DFT results

With r2SCAN0, we obtain for tetragonal strontium stannate (at 3 GPa) a theoretical band gap Eg of 4.99 eV. Measurements on SrSnO3 (perovskite, Pnma) at ambient pressure find an optical gap of 4.06 eV. Calculations on ordered Sn0.2Si0.8 [I-4m2, #119] (+2% biaxial strain in the (001) plane) with LDA (remark: doubtful: the gap is so narrow that the bands may be crossed or inverted) yield a theoretical band gap Eg of 0.08 eV. Calculations on W3Au [Pm-3n, #223] (-1.6% uniaxial strain along [111]) with r2SCAN yield a theoretical band gap Eg of 0.00 eV. Calculations on Mg2SnSiN4 [I-42m, #121] with DSH yield a theoretical band gap Eg of 3.27 eV. Calculations on Sr3Al3Ge2NbO14 [P321, #150] with HSE06 yield a theoretical band gap Eg of 5.62 eV. Calculations on ecandrewsite (zinc metatitanate) (+0.5% uniaxial strain along [0001]) with r2SCAN yield a theoretical band gap Eg of 3.46 eV. In experiments on unstrained ZnTiO3 (R-3), the band gap is 3.06 eV. Calculations on Ca2Zn2S3Se [P3m1] with PBEsol yield a theoretical band gap Eg of 1.44 eV. With HSE06, we obtain for CoNi4Cu3 [P2/m, #10] (-1% biaxial strain in the (001) plane) a theoretical band gap Eg of 0.00 eV. With PBEsol, we obtain for ordered NaI1.5Br0.5 [C2/m, #12] a theoretical band gap Eg of 1.50 eV. Calculations on Ag2PbSnO4 [P-6m2, #187] with HSE06@PBE yield a theoretical band gap Eg of 0.75 eV. Calculations on Mn3Ge [P6_3/mmc, #194] (at 4 GPa) with PBEsol yield a theoretical band gap Eg of 0.00 eV. When Mn3Ge (phase not stated) at ambient pressure is measured, the band gap is 0 eV (a metal, no gap). Calculations on Ni4Rh5Cu [P4/mmm, #123] (on the lattice of Ni4Pt5Cu) with HSE06 yield a theoretical band gap Eg of 0.00 eV. Calculations on CrGeO3 [Pmma, #51] (spins alternating (100) planes) with MN12-SX yield a theoretical band gap Eg of 0.84 eV. Calculations on RbIn2TiCl6 [R3] (+1.5% biaxial strain in the (0001) plane) with PBEsol+SOC yield a theoretical band gap Eg of 0.00 eV. With HSE06+D3, we obtain for C4H10N4O2 [P-1, #2] (at 4 GPa) a theoretical band gap Eg of 6.45 eV. With DD-RSH-CAM, we obtain for ZrMo2S8 [P-3m1, #164] a theoretical band gap Eg of 0.99 eV. With PBEsol, we obtain for HfTiNi2Si2 [Amm2, #38] (+3% biaxial strain in the (001) plane, other dimensions held) a theoretical band gap Eg of 0.00 eV. With PBEsol, we obtain for PaRu2In [Fm-3m, #225] a theoretical band gap Eg of 0.00 eV. With RS-DDH, we obtain for Fr2HfH6 [P-3m1, #164] a theoretical band gap Eg of 4.13 eV. With LDA, we obtain for Y2Ni3 [Cmce, #64] (on the lattice of Sc2Ni3) a theoretical band gap Eg of 0.00 eV. With HSE06, we obtain for Ca4Au2O [P2_1/m, #11] a theoretical band gap Eg of 0.00 eV. With optB88-vdW, we obtain for Zr3RuZn2 [I4/mmm] (I4/mmm order with 67% unlike pairs) a theoretical band gap Eg of 0.00 eV. With HSE06, we obtain for W6NiGa [Pm-3, #200] (+3.6% biaxial strain in the (110) plane) a theoretical band gap Eg of 0.00 eV. With r2SCAN+D3(BJ), we obtain for C8H7BrO2 [P-1] (at 2 GPa) a theoretical band gap Eg of 2.37 eV. Calculations on InAl4As4Sb [I-4m2, #119] (+1.6% biaxial strain in the (001) plane) with TASK yield a theoretical band gap Eg of 1.96 eV. With LDA, we obtain for AgMnAuAsTe4 [I-4, #82] a theoretical band gap Eg of 0.00 eV. Calculations on ZrNbO4 [R-3m, #166] (+2% uniaxial strain along [0001]) with PBEsol yield a theoretical band gap Eg of 0.00 eV. Calculations on ZnAlInS2Te2 [C2, #5] with PBEsol yield a theoretical band gap Eg of 0.90 eV. Calculations on Cd3STe2 [Imm2, #44] with HSE06 yield a theoretical band gap Eg of 1.37 eV. With HSE12, we obtain for SrPb2SnTe4 [P4/mmm, #123] (+2.25% shear strain between [110] and [001]) a theoretical band gap Eg of 1.07 eV. With HSE06, we obtain for KNaPuCl6 [Cm, #8] (+2% biaxial strain in the (001) plane) a theoretical band gap Eg of 3.22 eV. Calculations on Hf3Fe [Pm-3n] with HSE06 (remark: not the ground state) yield a theoretical band gap Eg of 0.00 eV.